DFT results

silver nitrate (AgNO₃) (No. 161), interstitial copper atom, chemical potentials set by the host's decomposition products by r2SCAN with HSE06 band edges (remark: further charges may be stable) => formation energy with Fermi level in mid gap 2.84 eV